Computed values

DFT-HSE06 predicts that Ti2NbAl5 [Pmmm] has a density of states within about 0.2 eV of the Fermi energy of 0.256 states/eV per atom.
rev-vdW-DF2 predicts that the Ba-Au-Sn compound BaAuSn [Imm2, no. 44] has a density of states within about 0.2 eV of the Fermi energy of 0.376 states/eV per atom.
DFT-HSE06 predicts that the scandium nitride Sc4N3 [Pm-3m, no. 221] has a density of states within about 0.2 eV of the Fermi energy of 0.429 states/eV per atom, a Voigt–Reuss–Hill shear modulus of 135.7 GPa, a Hill Young's modulus EH of 324.6 GPa, an elastic constant C11 of 345.2 GPa, an elastic constant C12 of 94.75 GPa and an elastic constant C44 of 143.1 GPa.
HISS gives WTiN [P2/m] (on the lattice of WMoN) a density of states within about 0.2 eV of the Fermi energy of 0.398 states/eV per atom.
WC gives the Nb-W-Mo compound Nb3W2Mo [P2/m, no. 10] a density of states within about 0.2 eV of the Fermi energy of 0.619 states/eV per atom.
r2SCAN+rVV10 predicts that SrPbCu2O2S2 [P3m1] has a density of states within about 0.2 eV of the Fermi energy of 0.730 states/eV per atom.
r2SCAN+SOC gives TiMoRuPt [Pmmm] a density of states within about 0.2 eV of the Fermi energy of 0.940 states/eV per atom and an avg. Fermi velocity vF of 4.559 10⁵ m/s.
HSE12s gives the Ba-Ca-Mg compound BaCaMg [Imma, no. 74] (remark: doubtful: the average over energy may be far from the value at the Fermi level itself, and can even change the other way) a density of states within about 0.2 eV of the Fermi energy of 1.025 states/eV per atom.
DFT-HSE06 predicts that the titanium tantalum niobium nitride TiTaNb2N4 [P4mm, no. 99] has a density of states within about 0.2 eV of the Fermi energy of 0.366 states/eV per atom.
DFT-r2SCAN predicts that the cesium mercury bromide Cs2HgBr [Cmcm, no. 63] (remark: doubtful) has a density of states within about 0.2 eV of the Fermi energy of 0.430 states/eV per atom.
N12-SX predicts that the Ti-Ta-W-Pt compound TiTaWPt [P4mm, no. 99] has a density of states within about 0.2 eV of the Fermi energy of 0.470 states/eV per atom and an avg. Fermi velocity vF of 5.007 10⁵ m/s.
DFT-r2SCAN gives the Ta-Mo-Rh-Pt compound TaMoRhPt [Pmmm, no. 47] a density of states within about 0.2 eV of the Fermi energy of 0.468 states/eV per atom and an avg. Fermi velocity vF of 6.589 10⁵ m/s.
PBEsol+SOC gives TiNbAlC [P-6m2] a density of states within about 0.2 eV of the Fermi energy of 0.352 states/eV per atom.
DFT-HSE06 gives HfZrNbTe6 [P3m1] (-1.6% biaxial strain in the (0001) plane) a density of states within about 0.2 eV of the Fermi energy of 0.364 states/eV per atom.
DFT-r2SCAN gives the Ta-Ir-Al compound TaIrAl [Imma, no. 74] a density of states within about 0.2 eV of the Fermi energy of 0.792 states/eV per atom.
DFT-PBEsol gives the Ti-Ta-Nb compound TiTaNb2 [F-43m, no. 216] a density of states within about 0.2 eV of the Fermi energy of 1.762 states/eV per atom, an avg. Fermi velocity vF of 4.182 10⁵ m/s, a Voigt–Reuss–Hill shear modulus of 34.51 GPa, a Hill Young's modulus EH of 96.96 GPa, an elastic constant C11 of 225.5 GPa and an elastic constant C12 of 142.4 GPa.
vdW-DF-cx predicts that the platinum iridium silicide PtIrSi [P4/nmm, no. 129] has a density of states within about 0.2 eV of the Fermi energy of 0.474 states/eV per atom.
DFT (LDA) gives the indium bismuth sulfide InBiS2 [P2/c, no. 13] a density of states within about 0.2 eV of the Fermi energy of 0.141 states/eV per atom.
WC predicts that Y2RhPd [Fm-3m] has a density of states within about 0.2 eV of the Fermi energy of 0.533 states/eV per atom and an avg. Fermi velocity vF of 6.412 10⁵ m/s.
WC gives the Au-Sn compound Au2Sn [I4/mcm, no. 140] (remark: doubtful) a density of states within about 0.2 eV of the Fermi energy of 0.320 states/eV per atom.
DFT-r2SCAN predicts that the Ru-Pb compound RuPb2 [I4/mcm, no. 140] (under 1.5 GPa) has a density of states within about 0.2 eV of the Fermi energy of 0.788 states/eV per atom.
DFT-PBEsol predicts that the Mo-Al compound Mo3Al5 [Fmm2, no. 42] (remark: doubtful: it relaxed to a cell whose proportions differ from the given one's by over 8%) has a density of states within about 0.2 eV of the Fermi energy of 0.634 states/eV per atom, a Voigt–Reuss–Hill shear modulus of 51.85 GPa, a Hill Young's modulus EH of 140.0 GPa, a Poisson's ratio (Voigt–Reuss–Hill average) of 0.350, a longitudinal acoustic velocity (polycrystalline average) of 6.245 km s⁻¹ and a transverse acoustic velocity vT in polycrystalline form of 2.999 km s⁻¹.
r2SCAN+D3(BJ)-ATM predicts that HfZr3Cu2 [P4mm] has a density of states within about 0.2 eV of the Fermi energy of 0.529 states/eV per atom.
r2SCAN+D3(BJ) gives ordered In0.5Ga0.5P0.5Sb0.5 [R3m, no. 160] a density of states within about 0.2 eV of the Fermi energy of 0.102 states/eV per atom.
DFT-PBEsol predicts that Nb2Ni [I4/mcm] (+2.4% biaxial strain in the (100) plane) has a density of states within about 0.2 eV of the Fermi energy of 1.171 states/eV per atom, a strain energy of 14.06 meV per atom and an average in-plane normal stress (+ tensile, − compressive) of 6.144 GPa.
DFT (LDA) gives the Ti-Nb-Cr compound TiNbCr4 [F-43m, no. 216] a density of states within about 0.2 eV of the Fermi energy of 0.686 states/eV per atom.
DFT (LDA) gives the vanadium oxide VO2 [Pnnm, no. 58] (at the lattice parameters of MnO2) a density of states within about 0.2 eV of the Fermi energy of 0.521 states/eV per atom, a spin polarization near the Fermi level of 81.16 % and a maximum local spin moment of 1.086 μB.
SG4 gives 1T-NiTe2 [P-3m1, no. 164] a density of states within about 0.2 eV of the Fermi energy of 0.562 states/eV per atom and an avg. Fermi velocity vF of 5.809 10⁵ m/s.
r2SCAN+SOC predicts that Nb4B2SnTe [P-6m2, no. 187] (+1.2% uniaxial deformation along [11-20]) has a density of states within about 0.2 eV of the Fermi energy of 0.377 states/eV per atom, a strain energy of 1.368 meV per atom and a longitudinal stress in uniaxial tension (+) or compression (−) of 2.192 GPa.
DFT-HSE06 predicts that the Sc-Pt-Cd compound ScPtCd [I4mm, no. 107] has a density of states within about 0.2 eV of the Fermi energy of 0.212 states/eV per atom and an avg. Fermi velocity vF of 7.833 10⁵ m/s.
DFT-r2SCAN gives the Co-Ni-Al compound CoNiAl2 [P4/mmm, no. 123] a density of states within about 0.2 eV of the Fermi energy of 0.250 states/eV per atom, an avg. Fermi velocity vF of 8.029 10⁵ m/s, a spin polarization near the Fermi level of 32.22 % and a maximum local spin moment of 0.992 μB.
r2SCAN+rVV10 gives ScZrCo4 [F-43m] a density of states within about 0.2 eV of the Fermi energy of 1.009 states/eV per atom.